Simulation summary

We ran DFT-LDA on ordered Cs0.5Rb0.5BrF2 (R-3m) (remark: doubtful: it relaxed to a cell whose proportions differ from the given one's by over 8%) and found that its hole mass (harmonic mean over directions) is 1.725 m_e, its shear modulus (Hill average) is 16.16 GPa, its Young's modulus (Hill average) is 42.49 GPa, its elastic constant C11 is 54.45 GPa and its elastic constant C12 is 26.87 GPa. We ran DFT (r2SCAN) on Mg3Zn3S4Se2 (P3m1) (-1% uniaxial strain along [1-100]) and found that its hole mass (harmonic mean over directions) is 0.502 m_e, its energy relative to the unstrained cell is 0.503 meV/atom and its uniaxial stress, positive in tension is -0.710 GPa. When MgCd3Hf4N8 (C2) (on the lattice of MgZn3Hf4N8) is calculated with DFT (r2SCAN) (remark: doubtful), the hole mass (harmonic mean over directions) is 1.441 m_e. We ran DFT (r2SCAN) on ordered Ga0.75Al0.25Se0.5S0.5 (P3m1) and found that its hole mass (harmonic mean over directions) is 0.535 m_e. We ran DFT (r2SCAN) on KAlSiO4 (I-4) and found that its hole mass (harmonic mean over directions) is 2.399 m_e and its median energy of the optical transitions is 13.78 eV. When zinc-blende SiGe (F-43m) (-1% uniaxial strain along [001]) is calculated with OFR2, the hole mass (harmonic mean over directions) is 0.176 m_e, the energy relative to the unstrained cell is 1.076 meV/atom and the uniaxial stress, positive in tension is -1.141 GPa. We ran DFT (r2SCAN) on Al6Si5 (R-3c) and found that its hole mass (harmonic mean over directions) is 0.363 m_e, its shear modulus (Hill average) is 50.60 GPa, its Young's modulus (Hill average) is 125.9 GPa, its elastic constant C11 is 148.0 GPa and its elastic constant C12 is 45.66 GPa. When Bi2Si2O7 (C2/m) (under biaxial strain of +0.5% in the (001) plane) is calculated with DFT (PBEsol), the hole mass (harmonic mean over directions) is 0.892 m_e, the energy relative to the unstrained cell is 0.248 meV/atom and the mean in-plane stress, positive in tension is 0.746 GPa. When LiYI4 (P-1) is calculated with rev-vdW-DF2, the hole mass (harmonic mean over directions) is 0.795 m_e and the energy relative to the P2/m order is -4.260 meV/atom. We ran DFT (PBEsol) on CuAlTiSe4 (I-4) (remark: doubtful) and found that its hole mass (harmonic mean over directions) is 0.789 m_e. When C4H5N2O3P (P2_1/c) is calculated with AK13 (remark: doubtful), the hole mass (harmonic mean over directions) is 3.405 m_e. We ran DFT (PBEsol) on CuGaC4N4 (P-43m) (remark: doubtful) and found that its hole mass (harmonic mean over directions) is 4.497 m_e. We ran r2SCAN-L on MgHgZn2Te4 (Aem2) and found that its hole mass (harmonic mean over directions) is 0.263 m_e. When LaFCl2 (R3m) is calculated with DFT-LDA, the hole mass (harmonic mean over directions) is 1.247 m_e. We ran r2SCAN+rVV10 on GeSb4S7 (P-3m1) (+1.5% biaxial strain in the (0001) plane) and found that its hole mass (harmonic mean over directions) is 0.399 m_e, its energy relative to the unstrained cell is 3.681 meV/atom and its mean in-plane stress, positive in tension is 1.697 GPa. We ran r2SCAN+rVV10 on HT-CuCN (at the lattice parameters of AgCN) and found that its hole mass (harmonic mean over directions) is 2.725 m_e.